DFT results

Compound  Space group  System  Functional  Calculated band gap [eV]
triclinic La<sub>4</sub>Ni<sub>3</sub>PtO<sub>10</sub>  P-1, triclinic  biaxial ε<sub>∥</sub> = -2%, (001) plane  HSEsol  2.73